| Crystal | Space group | Theory | Result |
|---|---|---|---|
| HgPSeS2 | P-1 | r2SCAN+SOC | valence-band spin splitting Δ_v 0.00 meV; spin-splitting coefficient α_VB 0.00 eV Å; conduction-electron spin splitting 0.00 meV; CB spin-splitting coefficient α 0.00 eV Å |
| K2InCl4F | P4/mmm | r2SCAN+SOC | valence-band spin splitting Δ_v 0.00 meV; spin-splitting coefficient α_VB 0.00 eV Å; conduction-electron spin splitting 0.00 meV; CB spin-splitting coefficient α 0.00 eV Å |
| NH4HPO3F | P-1 | r2SCAN+SOC | valence-band spin splitting Δ_v 0.00 meV; spin-splitting coefficient α_VB 0.00 eV Å; conduction-electron spin splitting 0.00 meV; CB spin-splitting coefficient α 0.00 eV Å |
| Zr2TeSe3 | Cc | r2SCAN+SOC | valence-band spin splitting Δ_v 0.00 meV; conduction-electron spin splitting 0.00 meV; CB spin-splitting coefficient α 0.06 eV Å |
| C10H12O4 | P21 | r2SCAN+SOC | valence-band spin splitting Δ_v 0.00 meV; conduction-electron spin splitting 1 meV |
| Rb3NiF7 | P4/mbm | r2SCAN+SOC | valence-band spin splitting Δ_v 0.00 meV; spin-splitting coefficient α_VB 0.00 eV Å; conduction-electron spin splitting 0.00 meV; CB spin-splitting coefficient α 0.00 eV Å |
| K4InO3 | P-1 | r2SCAN+SOC | valence-band spin splitting Δ_v 0.00 meV; spin-splitting coefficient α_VB 0.00 eV Å; conduction-electron spin splitting 0.00 meV; CB spin-splitting coefficient α 0.00 eV Å |
| C7H7ClN2O3 | C2/c | r2SCAN+SOC | valence-band spin splitting Δ_v 0.00 meV; spin-splitting coefficient α_VB 0.00 eV Å; conduction-electron spin splitting 0.00 meV; CB spin-splitting coefficient α 0.00 eV Å |
| Rb2BeCl4 | P21/m | r2SCAN+SOC | valence-band spin splitting Δ_v 0.00 meV; spin-splitting coefficient α_VB 0.00 eV Å; conduction-electron spin splitting 0.00 meV; CB spin-splitting coefficient α 0.00 eV Å |
| Zr4O5N2 | P1 | r2SCAN+SOC | valence-band spin splitting Δ_v 0.00 meV; conduction-electron spin splitting 0.00 meV |
| C20H14O2 | P-1 | r2SCAN+SOC | valence-band spin splitting Δ_v 0.00 meV; spin-splitting coefficient α_VB 0.00 eV Å; conduction-electron spin splitting 0.00 meV; CB spin-splitting coefficient α 0.00 eV Å |
| Sc2(SeO4)3 | P21/c | r2SCAN+SOC | valence-band spin splitting Δ_v 0.00 meV; spin-splitting coefficient α_VB 0.00 eV Å; conduction-electron spin splitting 0.00 meV; CB spin-splitting coefficient α 0.00 eV Å |
| C10H10Br6N2O2U | P-1 | r2SCAN+SOC | valence-band spin splitting Δ_v 0.00 meV; spin-splitting coefficient α_VB 0.00 eV Å; conduction-electron spin splitting 0.00 meV; CB spin-splitting coefficient α 0.00 eV Å |
| weberite Na2MgScF7 | - | r2SCAN+SOC | valence-band spin splitting Δ_v 0.00 meV; spin-splitting coefficient α_VB 0.00 eV Å; conduction-electron spin splitting 0.00 meV; CB spin-splitting coefficient α 0.00 eV Å |
| CsCuZrSe3 | Cmcm | r2SCAN+SOC | valence-band spin splitting Δ_v 0.00 meV; spin-splitting coefficient α_VB 0.00 eV Å; conduction-electron spin splitting 0.00 meV; CB spin-splitting coefficient α 0.00 eV Å |
| C4H12N2O8P2Zn2 | P-1 | r2SCAN+SOC | valence-band spin splitting Δ_v 0.00 meV; spin-splitting coefficient α_VB 0.00 eV Å; conduction-electron spin splitting 0.00 meV; CB spin-splitting coefficient α 0.00 eV Å |